First-principles data

Task: estimate the HSE06 ΔSCF on r²SCAN+rVV10 geometries result for an F atom (bonded to In of the surface) of reacted NF3 (split into N (on In and P), 2 × F (on P) and F (on In)) on pristine InP (110) facet (coverage 0.68 per nm²) (remark: not checked against measurements; other products may be lower).
Answer: core-level F 1s binding-energy shift (relative to F bonded to N in gaseous NF3) -7.31 eV

Q: What does optB86b-vdW on r²SCAN geometries give for Ca on Si's site in Ti5Si3 (space group P63/mcm) (remark: not checked against measurements)?
A: The solution energy (against bulk Ca and bulk Si) is 5.79 eV.

Task: estimate the ωB97M-V/SMD//B3LYP-D4 result for the second transition state in the aqueous cleavage of the Si-C bond of SiF3-CH2Cl (a cluster model of a low-k film, as made or after a plasma) by OH⁻ (3 further explicit waters, etchant at 1 mol/L, associative path; at this point: Si-O forms).
Answer: Si-C Wiberg bond order (bond to the leaving group) 0.68, intrinsic atomic orbital charge on the central Si 1.88 e, intrinsic atomic orbital charge on the leaving C -0.69 e and Si-O Wiberg bond order (forming bond) 0.16

Q: What does PBEsol on rescaled r²SCAN geometries give for Ar trapped at a vacancy in Al (space group Fm-3m) (Ar next to 12 Al) (remark: not checked against measurements; the small cell strains the interstitial, raising its energy)?
A: The binding energy of interstitial Ar to the vacancy (positive if they attract, without zero-point energy) is 3.36 eV and the binding energy of interstitial Ar to the vacancy (positive if they attract, with zero-point energy from r2SCAN) is 3.36 eV.

Task: estimate the r²SCAN result for lanthanum and phosphorus co-doped tetragonal-phase Hf0.5Zr0.5O2 (P42/nmc), at 3.12% and 3.12% of cation sites, respectively (stress-free, one quasi-random Hf15Zr15LaPO64 cell) (remark: the same calculation in r2SCAN+rVV10 missed its lab check; the tetragonal cell has distorted in this method).
Answer: energy relative to the polar Pca21 phase -22.2 meV per formula unit

Q: What does harmonic transition-state theory on rev-vdW-DF2 give for Me-amd* + BH2* formation from BH2N(C(CH3)(NCH3))(CH3)* on a (111)-oriented Ni surface (Me-amd: N,N'-dimethylacetamidinate) (remark: this method missed its lab check on barriers; a lower, chelated state may have been missed)?
A: The log10 of the forward rate constant in s⁻¹ (200 °C) is 4.5, the log10 of the forward rate constant in s⁻¹ (300 °C) is 6.1 and the log10 of the forward rate constant in s⁻¹ (400 °C) is 7.2.

Q: What does r²SCAN+rVV10 give for an F atom (bonded to S; F-S 1.69 Å; one of 2 alike) of intact adsorbed SF4 on bare Cu(111) (coverage 1.14 per nm²)?
A: The height above the adsorbate-free surface's top heavy atom is 2.4 Å.

Q: What does r²SCAN+rVV10 give for a 4-atom Sn cluster on Ir(111) (unreacted with the surface) (remark: this method missed its lab check)?
A: The energy of the heaped or upright form less the flat-lying form is 2.08 eV.

Q: What does PBEsol on HSE06 geometries give for a Li_Mg center in magnesia (charge +1, spin 1, about Cs symmetry, nucleus: O with 5 Mg at 2.12 to 2.23 Å and 1 Li at 2.31 Å, with the most spin, mean of 2 alike) (remark: HSE06, which gave the structure, may spread the hole too far)?
A: The isotropic ¹⁷O hyperfine coupling a is -7.26 MHz, the axial ¹⁷O hyperfine coupling b (A∥ = a + 2b) is -21.1 MHz, the quadrupole coupling eQVzz/h of ¹⁷O is -4.99 MHz and the net spin on the atom (in its Voronoi cell) is 0.356 electrons.

Task: estimate the HSE06 result for the La_Zr-Ta_Zr complex in monoclinic zirconium dioxide (space group P2_1/c) (charge +1, spin 1/2, about C1 symmetry, nucleus: Zr with 7 O at 2.01 to 2.38 Å, 2.22 Å from the atom with the most spin) (remark: hardly checked against measurements for such a metal; a lower, rearranged state exists; the isotropic part lacks core polarization).
Answer: axial ⁹¹Zr hyperfine coupling b (A∥ = a + 2b) -2.13 MHz

Task: estimate the B3LYP-D4/C-PCM result for the first transition state in the aqueous cleavage of the Si-Si bond of Si(OH)3-SiH2PH2 (a cluster model of phosphorus-doped silicon) by HF (3 further explicit waters, etchant at 1 mol/L, associative path; at this point: Si-F forms).
Answer: Si-Si distance (bond to the leaving group) 2.332 Å, magnitude of the imaginary frequency 150 cm-1, Si-F distance (forming bond) 2.207 Å and angle between the forming bond and the bond to the leaving group 77 degrees

Task: estimate the r²SCAN+rVV10//rev-vdW-DF2 result for HCHO* → CH2* + O* on Ru(0001) with 1.3 2,3-dimethylbutadiene molecules per nm² preadsorbed (1.59 nm² cell, dmbd: 2,3-dimethylbutadiene) (remark: the same calculation in rev-vdW-DF2 missed its lab check on clean surfaces' barriers).
Answer: activation barrier from the adsorbed reactant 1.01 eV and reverse activation barrier from the separately adsorbed products 2.24 eV

Task: estimate the r²SCAN result for the Ge_Si-V_C complex in 4H-silicon carbide (space group P6_3mc) (on the hexagonal site of Si and the quasi-cubic site of C, net spin 0 μB at charge 0 and 1 μB at charge -1, in a metastable form at charge -1) (remark: such values missed their lab check).
Answer: emission width at 0 K (hole capture at charge -1) 0.37 eV

Q: What does binary-encounter-Bethe (BEB) theory on G0W0 levels//ωB97X-D3(BJ) give for gaseous ZnHPh (name: hydrido(phenyl)zinc) (remark: not checked against measurements)?
A: The total electron-impact ionization cross section at 10 eV is 0.322 Å², the total electron-impact ionization cross section at 12 eV is 1.30 Å², the total electron-impact ionization cross section at 15 eV is 3.38 Å², the total electron-impact ionization cross section at 20 eV is 7.04 Å², the total electron-impact ionization cross section at 30 eV is 12.3 Å² and the total electron-impact ionization cross section at 50 eV is 16.5 Å².

Task: estimate the r²SCAN ΔSCF on r²SCAN+rVV10 geometries result for a Cl atom (bonded to Cl, and to Ga of the surface) of intact adsorbed Cl2 on pristine GaN (10-10) facet (coverage 1.01 per nm²) (remark: not checked against measurements; at best metastable, as a reacted form is lower).
Answer: initial-state part of the Cl 2p3/2 shift (relative to Cl bonded to Cl in gaseous Cl2) -0.16 eV

Q: What does HSE06 on r²SCAN geometries give for an O atom (bonded to 3 Ga; 3.02 Å from the defect) at an O vacancy with two H 3.5 and 4.1 Å away (charge 0; as two H on metals; the missing O was bonded to 1 In and 2 Ga; the metals nearest to the vacant site are Ga at 2.0 Å, In at 2.0 Å, Ga at 2.3 Å, In at 3.0 Å and In at 3.5 Å) in amorphous In-Ga-O with In:Ga = 1:2 (remark: such values missed their lab check; a learned potential made the glass)?
A: The quadrupole coupling C_Q of ¹⁷O is 5.57 MHz.